Calculated properties

Within r²SCAN+rVV10, one W adatom on graphene stretched biaxially by 1.5% (remark: functionals disagree on its spin) is found to have a shortest adatom–C bond length at the global-minimum site of 2.37 Å, a had at the global-minimum site (zero at the clean surface's outermost atom) of 2.31 Å, a Bader charge at the preferred adsorption site of 0.41 e and an adatom local spin magnetic moment, magnitude, by Hirshfeld analysis at the energetically most favorable site of 4.95 Bohr magnetons.